Compound & Symmetry & Case & Method & Result \\
\hline
Hf3Zr2S6Te4 & Cm & freestanding sheet, 2 ML & rVV10 & mean distance to the nearest neighbour 2.647 Å; height between the outermost atoms 10.32 Å; mean spacing of the layers 6.401 Å \\
ZrS3 & P21/m & sheet, 2 layers & r²SCAN+D3(BJ) & mean distance to the nearest neighbour 2.332 Å; height between the outermost atoms 14.84 Å; mean spacing of the layers 8.937 Å \\
Cd3Se2Te & Cc & (010) facet, 3.8-Å-thick slab & HSE06 hybrid DFT & mean distance to the nearest neighbour 2.616 Å; distance between the film's outermost nuclei 2.364 Å; shortest distance between two atoms 2.584 Å \\
Pd4Ag intermetallic & Immm & (001) facet, 20.8-Å-thick slab & r2SCAN meta-GGA & mean distance to the nearest neighbour 2.729 Å; distance between the film's outermost nuclei 19.34 Å; shortest distance between two atoms 2.697 Å \\
NbRhAl2 intermetallic & P4/mmm & (110) facet, 4.1-Å-thick slab & r2SCAN meta-GGA & mean distance to the nearest neighbour 2.562 Å; distance between the film's outermost nuclei 2.152 Å; shortest distance between two atoms 2.510 Å \\
Ta3W2Mo3 & Immm & (010) surface, 6.7 Å film & r2SCAN meta-GGA & mean distance to the nearest neighbour 2.708 Å; distance between the film's outermost nuclei 4.455 Å; shortest distance between two atoms 2.664 Å \\
Sr5Au4Ge (strontium gold germanide) & P4/mmm & (110) facet, 10.6-Å-thick slab & r2SCAN meta-GGA & mean distance to the nearest neighbour 3.171 Å; distance between the film's outermost nuclei 8.337 Å; shortest distance between two atoms 3.100 Å \\
GeSc2Te4 & I-4m2 & (100) facet, 5.9-Å-thick slab & r2SCAN meta-GGA & mean distance to the nearest neighbour 2.777 Å; distance between the film's outermost nuclei 3.774 Å; shortest distance between two atoms 2.734 Å \\
In6Al7 intermetallic & R-3m & (10-11) facet, 9.5-Å-thick slab & GGA-PBEsol & mean distance to the nearest neighbour 2.885 Å; distance between the film's outermost nuclei 8.867 Å; shortest distance between two atoms 2.697 Å \\
MgY2Te4 (magnesium yttrium telluride) & C2/m & (010) facet, 4.3-Å-thick slab & HSE06 hybrid DFT & mean distance to the nearest neighbour 2.874 Å; distance between the film's outermost nuclei 3.047 Å; shortest distance between two atoms 2.842 Å \\
ordered W0.625Mo0.375 & P4/mmm & (110) facet, 8.9-Å-thick slab & r2SCAN meta-GGA & mean distance to the nearest neighbour 2.668 Å; distance between the film's outermost nuclei 6.617 Å; shortest distance between two atoms 2.655 Å \\
Ti4Co3 intermetallic & P6_3/m & (0001) facet, 6.3-Å-thick slab & r2SCAN meta-GGA & mean distance to the nearest neighbour 2.351 Å; distance between the film's outermost nuclei 4.532 Å; shortest distance between two atoms 2.304 Å \\
rutile IrO2 & - & (101) facet, 5.2-Å-thick slab & r2SCAN meta-GGA & mean distance to the nearest neighbour 1.909 Å; distance between the film's outermost nuclei 4.075 Å; shortest distance between two atoms 1.879 Å \\
Ti & R-3m & (11-20) surface, 4.3 Å film & r2SCAN meta-GGA & mean distance to the nearest neighbour 2.698 Å; distance between the film's outermost nuclei 2.731 Å; shortest distance between two atoms 2.679 Å \\
Mg6In2Ga intermetallic & P-62m & (10-10) facet, 13.9-Å-thick slab & r2SCAN meta-GGA & mean distance to the nearest neighbour 2.897 Å; distance between the film's outermost nuclei 12.09 Å; shortest distance between two atoms 2.791 Å \\
InBi & P63mc & (11-20) surface, 7.1 Å film & r2SCAN meta-GGA & mean distance to the nearest neighbour 2.913 Å; distance between the film's outermost nuclei 5.301 Å; shortest distance between two atoms 2.899 Å \\
Cu2GeS3 & Imm2 & (100) surface, 5.6 Å film & r2SCAN meta-GGA & mean distance to the nearest neighbour 2.212 Å; distance between the film's outermost nuclei 4.224 Å; shortest distance between two atoms 2.164 Å \\
Al3PAs2 & Cmc2_1 & (110) facet, 11.9-Å-thick slab & HSE06 hybrid DFT & mean distance to the nearest neighbour 2.370 Å; distance between the film's outermost nuclei 10.32 Å; shortest distance between two atoms 2.295 Å \\
SrCa2Zn2Ga2 intermetallic & R-3m & (11-20) facet, 4.5-Å-thick slab & r2SCAN meta-GGA & mean distance to the nearest neighbour 2.731 Å; distance between the film's outermost nuclei 3.123 Å; shortest distance between two atoms 2.419 Å \\
Ni3Au2CuSn6 intermetallic & P-31m & (11-20) facet, 3.5-Å-thick slab & r2SCAN meta-GGA & mean distance to the nearest neighbour 2.577 Å; distance between the film's outermost nuclei 3.009 Å; shortest distance between two atoms 2.547 Å \\
Ca2GaAl2 intermetallic & C2/m & (010) facet, 8.9-Å-thick slab & r2SCAN meta-GGA & mean distance to the nearest neighbour 2.826 Å; distance between the film's outermost nuclei 7.054 Å; shortest distance between two atoms 2.555 Å \\
Ta3Mo intermetallic & Imma & (110) facet, 7.9-Å-thick slab & r2SCAN meta-GGA & mean distance to the nearest neighbour 2.659 Å; distance between the film's outermost nuclei 6.448 Å; shortest distance between two atoms 2.545 Å \\
Sc6Ga2N (scandium gallium nitride) & Fm-3m & (111) facet, 10.0-Å-thick slab & r2SCAN meta-GGA & mean distance to the nearest neighbour 2.364 Å; distance between the film's outermost nuclei 7.748 Å; shortest distance between two atoms 2.148 Å \\
Au8ZnAl2 intermetallic & P-1 & (001) facet, 19.8-Å-thick slab & GGA-PBEsol & mean distance to the nearest neighbour 2.605 Å; distance between the film's outermost nuclei 17.77 Å; shortest distance between two atoms 2.518 Å \\
Cu3Sn & I4/mmm & (100) surface, 7.7 Å film & r2SCAN meta-GGA & mean distance to the nearest neighbour 2.590 Å; distance between the film's outermost nuclei 6.341 Å; shortest distance between two atoms 2.551 Å \\
La3PAs2 & Immm & (010) facet, 12.1-Å-thick slab & r2SCAN meta-GGA & mean distance to the nearest neighbour 3.007 Å; distance between the film's outermost nuclei 9.217 Å; shortest distance between two atoms 2.953 Å \\
Ti2NiP (titanium nickel phosphide) & P2_1/m & (001) facet, 12.9-Å-thick slab & r2SCAN meta-GGA & mean distance to the nearest neighbour 2.351 Å; distance between the film's outermost nuclei 11.36 Å; shortest distance between two atoms 2.211 Å \\
Nb2VAu & P4/mmm & (110) surface, 9.1 Å film & r2SCAN meta-GGA & mean distance to the nearest neighbour 2.626 Å; distance between the film's outermost nuclei 6.922 Å; shortest distance between two atoms 2.511 Å \\
Au8Ag intermetallic & - & (110)-cut slab, slab thickness ca. 12 Å, Miller indices {100} in the underlying cubic lattice, Pd substitution at the outermost Au positions & GGA-PBEsol & mean distance to the nearest neighbour 2.789 Å; height between the outermost atoms 9.784 Å; distance from a replaced site to the nearest atom of the rest of the film 2.750 Å \\
Ni7Zn3 intermetallic & C2/m & (100) facet, 12.4-Å-thick slab & GGA-PBEsol & mean distance to the nearest neighbour 2.434 Å; distance between the film's outermost nuclei 11.12 Å; shortest distance between two atoms 2.375 Å \\
Rb2SrSn2Se4 (rubidium strontium tin selenide) & C2/m & (010) facet, 4.2-Å-thick slab & HSE06 hybrid DFT & mean distance to the nearest neighbour 2.778 Å; distance between the film's outermost nuclei 3.670 Å; shortest distance between two atoms 2.553 Å \\
ScSbSeTe2 & C2/m & freestanding sheet, 2 ML & HSE06+D3 & mean distance to the nearest neighbour 2.756 Å; height between the outermost atoms 17.05 Å; mean spacing of the layers 10.16 Å \\